DFT-PBEsol run on ZrRuB in Pmma finished: shear modulus = 142 GPa, Young's modulus = 356 GPa